{"compound": "RbTlIn2Br4", "space_group": "P2/m", "method": "r2SCAN+rVV10 shifted to the HSE06 gap", "refractive index at long wavelengths": 2.13, "electronic permittivity": 4.52, "refractive index at 589 nm": 2.28, "birefringence at long wavelengths": 0.004, "birefringence at 589 nm": 0.006, "onset of direct absorption at 1 per μm [eV]": 2.57}
{"compound": "Cs1 H6 Ir1 Sr1", "space_group": "P312", "method": "r2SCAN shifted to the HSE06 gap + spin-orbit coupling", "refractive index at long wavelengths": 1.78, "electronic permittivity": 3.16, "refractive index at 589 nm": 1.82, "birefringence at long wavelengths": 0.021, "birefringence at 589 nm": 0.019, "Abbe number": 24}
{"compound": "Br8 Hg2 Pu1 Tl1", "space_group": "P-1", "method": "r2SCAN+rVV10 shifted to the HSE06 gap", "refractive index at long wavelengths": 1.95, "electronic permittivity": 3.81, "refractive index at 589 nm": 2.01, "birefringence at long wavelengths": 0.189, "birefringence at 589 nm": 0.207, "onset of direct absorption at 1 per μm [eV]": 3.44}
{"compound": "Ca3 In2 P4", "space_group": "Pnnm", "method": "r2SCAN shifted to the HSE06 gap", "refractive index at long wavelengths": 2.96, "electronic permittivity": 8.77, "refractive index at 589 nm": 3.34, "birefringence at long wavelengths": 0.118, "birefringence at 589 nm": 0.222, "onset of direct absorption at 1 per μm [eV]": 1.65}
{"compound": "Cl1 I2 Pb1 Tl1", "space_group": "Cmcm", "method": "r2SCAN+rVV10 shifted to the HSE06 gap", "refractive index at long wavelengths": 2.38, "electronic permittivity": 5.67, "refractive index at 589 nm": 2.55, "birefringence at long wavelengths": 0.188, "birefringence at 589 nm": 0.258, "Abbe number": 10}
{"compound": "Bi2 Cs3 Sc1", "space_group": "Ibam", "method": "r2SCAN+rVV10 shifted to the HSE06 gap", "refractive index at long wavelengths": 2.63, "electronic permittivity": 6.94, "refractive index at 589 nm": 3.52, "birefringence at long wavelengths": 0.204, "birefringence at 589 nm": 0.543, "onset of direct absorption at 1 per μm [eV]": 1.44}
{"compound": "Dy1 Na2 O4 Pr1", "space_group": "I-4m2", "method": "r2SCAN shifted to the HSE06 gap", "refractive index at long wavelengths": 1.85, "electronic permittivity": 3.43, "refractive index at 589 nm": 1.88, "birefringence at long wavelengths": 0.028, "birefringence at 589 nm": 0.030, "Abbe number": 37}
{"compound": "Cs3KBi2O5", "space_group": "Cm", "method": "r2SCAN+rVV10 shifted to the HSE06 gap", "refractive index at long wavelengths": 1.85, "electronic permittivity": 3.44, "refractive index at 589 nm": 1.91, "birefringence at long wavelengths": 0.068, "birefringence at 589 nm": 0.078, "Abbe number": 19}
{"compound": "C12H21NO3S", "space_group": "P2_1", "method": "r2SCAN+rVV10 shifted to the HSE06 gap", "refractive index at long wavelengths": 1.61, "electronic permittivity": 2.59, "refractive index at 589 nm": 1.62, "birefringence at long wavelengths": 0.041, "birefringence at 589 nm": 0.043, "Abbe number": 58}
{"compound": "W2NCl8", "space_group": "P-1", "method": "r2SCAN+U+rVV10 shifted to the HSE06 gap", "refractive index at long wavelengths": 2.36, "electronic permittivity": 5.55, "refractive index at 589 nm": 2.91, "birefringence at long wavelengths": 0.212, "birefringence at 589 nm": 1.046, "onset of direct absorption at 1 per μm [eV]": 1.28}
{"compound": "Cl6 Fr1 K5", "space_group": "C2/m", "method": "r2SCAN+rVV10 shifted to the HSE06 gap", "refractive index at long wavelengths": 1.56, "electronic permittivity": 2.44, "refractive index at 589 nm": 1.58, "birefringence at long wavelengths": 0.001, "birefringence at 589 nm": 0.001, "Abbe number": 50}
{"compound": "Cs3 Sn1 Te3", "space_group": "C2/c", "method": "r2SCAN+rVV10 shifted to the HSE06 gap", "refractive index at long wavelengths": 2.33, "electronic permittivity": 5.43, "refractive index at 589 nm": 2.99, "birefringence at long wavelengths": 0.106, "birefringence at 589 nm": 0.563, "onset of direct absorption at 1 per μm [eV]": 1.95}